Zn2SnSiO6 (space group R3), +3% biaxial strain in the (11-20) plane, other dimensions held by HSE06@PBE -> calculated band gap 3.34 eV
HfZr2TiO8 (space group P2/m, No. 10) by PET-OMat-S (machine-learned potential) -> volume 12.4 Å³ per atom
Sb4Ga3BN8 (space group Pm) by DFT (PBE) -> volume 16.5 Å³ per atom
Nb2HfN3 (space group Immm, No. 71), at a pressure of 3 GPa by DFT (PBEsol) -> lattice constant a 3.092 Å, lattice constant b 4.380 Å, lattice constant c 9.508 Å, density 10.48 g/cm³, mean distance to the nearest neighbour 2.173 Å, mean distance from the Hf site to its 6 nearest neighbours 2.168 Å
BaSrCrBiSe6 (space group F-43m, No. 216) by AM05 -> density of states within about 0.2 eV of the Fermi level 0.881 states/eV per atom, spin polarisation near the Fermi level 47.98 %, largest spin moment on one atom 2.380 μB
rock-salt TiN (space group Fm-3m, No. 225), +2% biaxial strain parallel to (110) by MEAM (force field) -> energy relative to the unstrained cell 14.79 meV/atom, mean in-plane stress, positive in tension 11.98 GPa
Cs2LiTe3 (space group Cmcm) by PET-OMat-S (machine-learned potential) -> volume 48.1 Å³ per atom
Ge4SSe2Te (space group Pmm2) by WC -> density of states within about 0.2 eV of the Fermi level 0.009 states/eV per atom
TiFe3B4 (space group Pm) by MACE-MPA-0 (machine-learned potential) -> shear modulus (Hill average) 139.3 GPa, Young's modulus (Hill average) 345.2 GPa, Poisson's ratio (Hill average) 0.239, longitudinal speed of sound in a polycrystal 7.991 km/s, transverse speed of sound in a polycrystal 4.678 km/s, elastic Debye temperature 758.6 K
Sn3HfF10 (space group Pmmm, No. 47), at a pressure of 3 GPa by DFT (PBE) -> electron effective mass 0.43 electron masses
W3MoSe8 (space group P63/mmc, No. 194) by PBE+D3(BJ) -> calculated band gap 0.81 eV
lautite (CuAsS) (space group Pnma), +2.25% biaxial strain in the (001) plane by DFT (PBEsol) -> density of states within about 0.4 eV of the Fermi level 0.125 states/eV per atom, energy relative to the unstrained cell 5.205 meV/atom, mean in-plane stress, positive in tension 1.990 GPa
HfZrNb2Se8 (space group P2/m, No. 10) by BLYP -> density of states within about 0.4 eV of the Fermi level 0.763 states/eV per atom
Mn2SSe (space group P-6m2, No. 187), at a pressure of 20 GPa by DFT (PBE) (remark: doubtful) -> density of states within about 0.2 eV of the Fermi level 0.359 states/eV per atom
GeSnO2 (space group P4/nmm, No. 129) by rev-vdW-DF2 -> calculated smallest direct gap 0.865 eV
ZrHfO4 (space group P21/c, No. 14), -2.25% [001] uniaxial strain by DFT (PBEsol) -> volume 12.5 Å³ per atom